Formula & Space group & Method & Remark & Maximum zone-center phonon frequency (no LO-TO splitting) [cm-1] \\
\hline
O6 Sn1 Sr2 Zr1 & Amm2, orthorhombic & rigid-ion Morse (force field) & without LO-TO splitting & 918 \\